compound, case, theory, result
gas-phase reaction Ir(acnac)3 → Ir(acnac)2 + acnac, acnac: 4-methylamino-3-penten-2-onato, PBE0-D3(BJ), Ir-N distance to the leaving ligand in the reactant 2.047 Å; Ir-O distance to the leaving ligand in the reactant 2.019 Å; total Wiberg-Mayer bond order to the leaving ligand 0.88; Bader charge on the leaving ligand in the reactant -0.50 e; electronic dissociation energy to unrelaxed fragments 562 kJ/mol
gas-phase reaction Ir(Me-amd)(chd) → Ir(chd) + Me-amd, "Me-amd: N,N'-dimethylacetamidinato, chd: 1,3-cyclohexadiene", PBE0-D3(BJ), Ir-N distance to the leaving ligand in the reactant 2.067 Å; total Wiberg-Mayer bond order to the leaving ligand 0.88; Bader charge on the leaving ligand in the reactant -0.44 e; electronic dissociation energy to unrelaxed fragments 540 kJ/mol